3R-ScCuO2, (11-20) in-plane biaxial strain of +0.5%; PBEsol (remark: without LO-TO splitting); ω_max(Γ): 684 cm-1
trigonal NaLi2LaP2 (space group P-3m1, #164); PBEsol (remark: without LO-TO splitting); ω_max(Γ): 405 cm-1
cubic ScAgCd2 (space group Fm-3m, #225), (111) in-plane biaxial strain of +0.8%; HSE06 (remark: without LO-TO splitting); ω_max(Γ): 207 cm-1
tetragonal Ta2CrIr (space group P4/mmm, #123), at 16 gigapascals; HSEsol (remark: without LO-TO splitting); ω_max(Γ): 322 cm-1
cubic Ca3SbBr3 (space group Pm-3m, #221); r2SCAN (remark: without LO-TO splitting); ω_max(Γ): 226 cm-1
tetragonal SrCuAsF (space group P4/nmm, #129), strained +1.12% in shear between [100] and [001]; SevenNet-0 (machine-learned potential) (remark: without LO-TO splitting); ω_max(Γ): 279 cm-1
trigonal Ba3FeBi2O9 (space group P-3m1, #164), at 3 gigapascals; r2SCAN (remark: without LO-TO splitting); ω_max(Γ): 587 cm-1
cubic Ca6ZrSe8 (space group Fm-3m, #225), +2.4% (111) biaxial strain, out-of-plane dimension fixed; r2SCAN (remark: without LO-TO splitting); ω_max(Γ): 251 cm-1
rhombohedral ZnInPS (space group R3m, #160); PBEsol (remark: without LO-TO splitting); ω_max(Γ): 342 cm-1
rhombohedral TiNBr (space group R-3m, #166), -3% uniaxial deformation along [11-20]; optB88-vdW (remark: without LO-TO splitting); ω_max(Γ): 604 cm-1
tetragonal LaP2O4I (space group P4/mmm, #123); r2SCAN (remark: doubtful; without LO-TO splitting); ω_max(Γ): 500 cm-1
tetragonal Y3Rh2Ag (space group P4/mmm, #123); SOGGA (remark: without LO-TO splitting); ω_max(Γ): 193 cm-1
BiCuO4 (space group Cmmm), +1% biaxial strain in the (001) plane, other dimensions held; HISS (remark: doubtful: it relaxed to a cell whose proportions differ from the given one's by over 8%; without LO-TO splitting); ω_max(Γ): 749 cm-1
Ir2Rh2Cu (space group Cm), at 20 GPa; HSE06 (remark: without LO-TO splitting); ω_max(Γ): 264 cm-1
orthorhombic Sc3InO (space group Pmmm, #47); MACE-MPA-0 (machine-learned potential) (remark: without LO-TO splitting); ω_max(Γ): 395 cm-1
AgIn3Sb2Te2 (space group P-4m2); GAM (remark: without LO-TO splitting); ω_max(Γ): 161 cm-1